Formula & Symmetry & Case & Method & Result \\
\hline
CuCd$_{2}$GaSe$_{4}$ & I$\bar{4}$2m, no. 121 & (110) slab, CuGaSe$_{2}$ termination above Cd$_{2}$Se$_{2}$, from the bulk band edges & HSE06 & IP 5.91 eV \\
TiGe$_{2}$O$_{6}$ & C2/c, no. 15 & (100) slab, a half layer of O termination above Ge, a half layer of O and O, from the bulk band edges & HSE06 & electron affinity χ 4.09 eV \\